DFT results

tetragonal (P42/nmc) HfO2 with Ce on 25% of the cation sites (stress-free, one quasi-random Hf24Ce8O64 cell) was studied in DFT (LDA) (remark: the tetragonal cell is distorted, and is tetragonal only on average), where its shortest edge of the pseudocubic cell equals 5.097 Å, its middle edge of the pseudocubic cell equals 5.104 Å and its longest edge of the pseudocubic cell equals 5.168 Å. wz-ZnO with a cation-site Mg concentration of 41.7% (0 GPa, Zn₂₈Mg₂₀O₄₈ quasirandom supercell, single configuration) was studied in DFT (r2SCAN) (remark: not checked against measurements), where its lattice constant a equals 3.250 Å and its lattice constant c equals 5.162 Å. gaseous Al(CH3CH(CH2)CH3)I2 (10 Pa in 100 Pa N₂) was studied in unimolecular rate theory on PBE0-D3(BJ) (remark: the same calculation in ωB97M-V missed its lab check on main-group rates), where its log10 of the total one-step unimolecular decomposition rate in s⁻¹ (100 °C) equals -2.6, its log10 of the total one-step unimolecular decomposition rate in s⁻¹ (200 °C) equals 0.6, its log10 of the total one-step unimolecular decomposition rate in s⁻¹ (300 °C) equals 2.7, its log10 of the total one-step unimolecular decomposition rate in s⁻¹ (400 °C) equals 4.2 and its temperature at which the total one-step unimolecular decomposition rate reaches 0.01 s⁻¹ equals 115 °C. the second transition state in the aqueous cleavage of the Ta-O bond of TaO(OH)2-OTaO(OH)2 (a cluster model of Ta2O5) by acetic acid (3 further explicit waters, etchant at 1 mol/L, a path on which the metal first binds the new group; at this point: H transfer) was studied in B3LYP-D4/C-PCM, where its Ta-O distance (bond to the leaving group) equals 2.100 Å and its magnitude of the imaginary frequency equals 920 cm-1. Within r²SCAN-D4//PBE0-D3(BJ), the gas-phase reaction Al(CH3)2I → Al(CH3) + CH3I (remark: not checked against measurements) is found to have a reaction enthalpy at 298 K of 336.5 kJ/mol. Mo(CH3C(CH2)(CH3)N)((CH3)3CN)(N(CH3)2)2 adsorbed on Mo(111) was studied in rev-vdW-DF2 (remark: this method missed its lab check), where its formation energy (against Mo(s), CH4(g), NH3(g) and H2(g)) equals 6.04 eV. The reaction Ru(tmm)(CO)3 → RuC7H6O3* (in which its C bonds to the surface's N; Ru(tmm)(CO)3 = tricarbonyl(trimethylenemethane)ruthenium) on bare TiN(100) (1.16 nm² cell) was studied in r²SCAN+rVV10, where its length of the new C-N bond in the product equals 1.39 Å. the gas-phase dissociation MoO2MeCl → MoO2Cl + CH3 was studied in CCSD(T)//ωB97X-D3(BJ) (remark: not checked against measurements; some of this molecule's thresholds have a large triples correction), where its bond dissociation energy at 0 K equals 2.97 eV. Within RPBE//rev-vdW-DF2, the reaction Al(N(CH3)2)F* → AlF* + N(CH3)2* on Al-terminated γ-TiAl(110) (remark: this method puts whole depositions too far uphill) is found to have a reaction energy (each species adsorbed separately) of 0.45 eV. wz-Al₀.₆₇Sc₀.₃₃N with a cation-site La concentration of 16.7% (0 GPa, Al₂₄Sc₁₆La₈N₄₈ quasirandom supercell, single configuration) was studied in DFT (LDA) (remark: not checked against measurements), where its lattice constant a equals 3.392 Å and its lattice constant c equals 5.082 Å. Within B2GP-PLYP-D3(BJ)//ωB97X-D3(BJ), the removal of one bromine atom from an isolated TeHBr molecule to leave TeH (remark: not checked against measurements) is found to have a bond dissociation energy at 0 K of 1.99 eV. Within DFT (PBEsol), zinc blende Al0.75Sc0.25N with Lu on 12.5% of the cation sites (stress-free, one quasi-random Al30Sc12Lu6N48 cell) (remark: the same calculation in HSE06 missed its lab check) is found to have a calculated band gap (counting any defect levels) of 2.6 eV. Within B3LYP-D4/C-PCM, the third transition state in the aqueous cleavage of the Si-O bond of Si(OH)2-O in the ring Si(OH)2O(Si(OH)2O) (a cluster model of strained SiO2) by water (3 further explicit waters, in pure water, associative path; at this point: Si-O breaks and H transfer) is found to have a Si-O distance (bond to the leaving group) of 1.973 Å and a magnitude of the imaginary frequency of 136 cm-1. the reaction Al(CH3)3* → Al(CH3)2* + CH3* on Cu(111) was studied in optB88-vdW//rev-vdW-DF2 (remark: this method puts whole depositions too far uphill), where its reaction energy (each species adsorbed separately) equals 0.16 eV. An O vacancy (charge +1; the missing O was bonded to 1 In, 1 Ga and 1 Zn; nearest metals Ga at 1.9 Å, Zn at 2.3 Å, In at 2.5 Å, Ga at 3.2 Å and Zn at 3.2 Å) in amorphous multicomponent oxide with In, Ga and Zn cations in a mole ratio of 1:2:1 was studied in HSE06 on r²SCAN geometries (remark: not checked against measurements; a learned potential made the glass; this form is never the stable one in HSE06), where its standard deviation of the whole ESR pattern from In, Ga and H hyperfine splittings equals 87.5 mT, its standard deviation of the whole ESR pattern from In, Ga and H hyperfine splittings (without the nucleus that adds most) equals 26.0 mT and its participation ratio of the spin (as a share of a cell of about 170 atoms) equals 0.031. Within LAK on r²SCAN geometries, an O atom (neighbours Ga at 1.87 Å (which has 4 O), Zn at 1.91 Å (4 O), Ga at 2.01 Å (5 O); 3.15 Å from the defect) at an O vacancy (charge +1; the missing O was bonded to 1 In and 2 Zn; nearest metals Zn at 1.7 Å, Zn at 2.2 Å, In at 2.2 Å, Zn at 2.8 Å and In at 3.2 Å) in amorphous In-Ga-Zn oxide (In:Ga:Zn = 1:1:2) (remark: a learned potential made the glass; it may ionize in a larger cell; this form is never the stable one in HSE06) is found to have a net s spin on the atom (in its PAW sphere) of 0.003 electrons and a net p spin on the atom (in its PAW sphere) of 0.025 electrons. Mo(CO)6 adsorbed on a full inhibitor layer of isopropanol (bound by iPrOH + OH* → C3H7O* + H2O; 3.6 per nm²), less one molecule per cell, on a-Al₂O₃ with a surface OH coverage of 7.2 per nm² (simulation cell cross-section 1.11 nm²) was studied in r²SCAN+rVV10 (remark: not checked against measurements; one patch of a glass that a learned potential made; the slab has a lower form), where its molecular adsorption energy (negative if bound) equals -0.70 eV. Within RPBE//rev-vdW-DF2, H₂O* → OH* + H* on Ir(111) precovered with 9.7 O/nm² (cell cross-section 1.03 nm^2) (remark: not checked against measurements; the layer rearranges into a higher form than its reference, and a lower one may exist; the search may have missed a lower arrangement of the layer) is found to have a reaction energy (each species adsorbed separately) of 1.06 eV. Within r²SCAN+rVV10, a surface O atom (bonded to 2 H and Zn; donating an H bond to Cl, donating 2 H bonds to O; 0.2 Å below the adsorbate-free surface's top heavy atom) beside reacted ClF3 (split into ClF2O (with O from the slab, on In) and F (on In)) on amorphous InGaZnO₄ surface at a coverage of 6.9 OH per nm² (at a coverage of 0.86/nm²) (remark: one small patch, and a learned potential made the glass; the surface is metastable, as it has a lower form; other products may be lower) is found to have a shortest bond length O-H of 0.99 Å, a longest bond length O-H of 1.03 Å, a bond length O-Zn of 2.03 Å, a shortest hydrogen-bond length from H to its acceptor (donated to O) of 1.51 Å and a hydrogen-bond length from H to its acceptor (donated to Cl) of 2.46 Å. Arsenic-site hydrogen (H(As)) in cubic boron monoarsenide (space group F4̄3m) (1×10²⁰ cm⁻³ neutral defects, H displaced from the lattice site after relaxation) was studied in HSE06 (partly with r²SCAN force constants) + T-matrix and Boltzmann transport (remark: the same calculation in r2SCAN missed its lab check; from a small supercell, whose images affect the defect strongly), where its mean phonon-defect scattering rate from the mass change alone (1.5 THz) equals 0.19 ns⁻¹, its mean phonon-defect scattering rate from the mass change alone (2 THz) equals 0.57 ns⁻¹, its mean phonon-defect scattering rate from the mass change alone (3 THz) equals 2.6 ns⁻¹, its mean phonon-defect scattering rate from the mass change alone (4 THz) equals 7.9 ns⁻¹, its mean phonon-defect scattering rate from the mass change alone (6 THz) equals 38 ns⁻¹ and its mean phonon-defect scattering rate from the mass change alone (8 THz) equals 69 ns⁻¹. The reaction SiH4(g) → SiH3* + H* (dissociative adsorption) at the two atoms of one dimer (bare Si and bare Si) on clean Si(001)-(2×1) surface with one Ga substituted just below the reaction site (periodic surface cell, 2.36 nm²) was studied in r²SCAN+rVV10 (remark: not checked against measurements), where its adsorption energy before reaction (negative if bound) equals -0.40 eV and its reaction energy (from the separated reactants to the product) equals -2.24 eV. adsorbed atomic I on Si-terminated NbSi₂(101̄2) was studied in rev-vdW-DF2 (remark: this method missed its lab check), where its adsorption energy (negative if bound) equals -2.82 eV and its formation energy (against HI(g) and H2(g)) equals -1.69 eV. A vacancy of B next to a vacancy of N in BN (space group F-43m) (charge +1, spin 1/2, about Cs symmetry, nucleus: N with 3 B at 1.47 to 1.50 Å, 2.74 Å from the atom with the most spin, mean of 2 alike) was studied in hybrid DFT (HSE06), where its principal ¹⁴N hyperfine value (smallest in size) equals 7.52 MHz, its principal ¹⁴N hyperfine value (middle in size) equals 7.58 MHz, its principal ¹⁴N hyperfine value (largest in size) equals 23.3 MHz and its core-polarization part of the isotropic ¹⁴N hyperfine coupling equals -4.92 MHz. Molybdenum in an interstitial position (Moᵢ) in CuAu-ordered GaAlAs₂ (space group P4̄m2) (ordered alloy, at the chemical-potential limit that minimizes the defect formation energy, μ_Mo = -0.13 eV referenced to the element) was studied in r²SCAN with HSE06 band edges (remark: a lower state may be missing; the defect may not keep this charge in a larger cell; not checked against measurements), where its formation energy with Fermi level at valence band top (charge -1) equals 5.87 eV. Gold in an interstitial position (Auᵢ) in monoclinic hafnium(IV) oxide (charge +3, atom: Hf with 7 O at 2.01 to 2.28 Å and 1 Au at 2.64 Å, 2.6 Å from the defect) was studied in r²SCAN ΔSCF (remark: such values missed their lab check, which had only other elements; the frozen core may make Hf's shifts 10 to 20% too large), where its core-level Hf 4f binding-energy shift (relative to the perfect crystal) equals 0.75 eV, its initial-state part of the Hf 4f shift (relative to the perfect crystal) equals 0.82 eV and its final-state (screening) part of the Hf 4f shift (relative to the perfect crystal) equals -0.07 eV. Within hybrid DFT (HSE06), N vacancy close to the Si(001)/Si₃N₄ interface (a-Si₃N₄ side, 4.3 Å from interface 2, site with 3 Si nearest neighbors) (remark: one site in one model; one charge is only metastable; this method missed its lab check) is found to have a vertical level above valence band of Si (charge -1 to 0) of 0.60 eV, a relaxation energy after the vertical transition (charge -1 to 0) of 0.83 eV and a mass-weighted displacement ΔQ between the charge states (0/-1) of 1.8 amu^½ Å. CH₃O(ads) → HCHO(ads) + H(ads) on C54-TiSi₂(131) (Si/Ti termination, a < b < c) was studied in r²SCAN+rVV10//rev-vdW-DF2 (remark: the same calculation in rev-vdW-DF2 missed its lab check; the surface itself rearranges; the barrier may be too low, as DFT didn't follow the whole path), where its activation barrier from the adsorbed reactant equals 1.41 eV. Within rev-vdW-DF2//r²SCAN+rVV10, the reaction [C4H9S]* + MoO2Cl2 → Cl* + [C4H9S]MoO2Cl at a full inhibitor layer of butanethiol (bound by BuSH → C4H9S* + ½ H2; 5.4 per nm²) on clean (111) surface of platinum (simulation cell cross-section 1.67 nm²) (remark: not checked against measurements; from a constrained structure, not a true saddle; the top may be a constrained point on the way into the layer) is found to have a transition-state energy (relative to the separated reactants) of 1.51 eV. HfCo2Si2 (space group I4/mmm) was studied in TASK (remark: not checked against measurements), where its product ρλ of resistivity and mean free path (constant mean free path, along a) equals 17.1 ×10⁻¹⁶ Ω m², its product ρλ of resistivity and mean free path (constant mean free path, along c) equals 8.50 ×10⁻¹⁶ Ω m² and its product ρλ of resistivity and mean free path (constant mean free path, averaged over directions) equals 12.8 ×10⁻¹⁶ Ω m². one Hf atom on free-standing graphene with a divacancy whose 4 rim atoms are replaced by O was studied in r²SCAN+rVV10 (remark: this method missed its lab check; a lower state that displaces an atom of the sheet isn't counted), where its binding energy (at its deepest site, against the free atom, positive if bound) equals 6.05 eV, its energy relative to bulk Hf (at its deepest site) equals 0.64 eV and its energy relative to an adatom on the pristine sheet (at its deepest site) equals -4.41 eV. Within r²SCAN+rVV10, the etch step (*Ge)2(*GeH)GeH + HF(g) + NH3(g) → (*Ge)2(*GeH)GeF + H2(g) + NH3(g) (HF replacing H, with NH3 as the proton's relay) on Ge(100)-(2×1), with one H on each dimer atom (1.28 nm² cell) is found to have a zero-point correction to the activation barrier (from the adsorbed state) of -0.08 eV, a zero-point correction to the transition-state energy (relative to the separated reactants) of 0.07 eV, a zero-point correction to the co-adsorption energy of both molecules before reaction of 0.15 eV and a zero-point correction to the reaction energy (from the separated reactants to the separated products) of -0.12 eV. Within PBE0-D3(BJ), the gas-phase reaction Li(Me-amd) + H2O → Li(OH) + HMe-amd (Me-amd: N,N'-dimethylacetamidinato) (remark: not checked against measurements) is found to have a reaction enthalpy at 298 K of 40.3 kJ/mol and a reaction entropy at 298 K and 1 bar of 9 J/(mol K).